Calculated properties

[DFT-r2SCAN] tetragonal Ni2HfN [No. 139]: mean atomic volume = 11.8 Å³/atom
[r²SCAN+U] monoclinic MoTiCrO6 [No. 14]: ΔEf = -2.50 eV/atom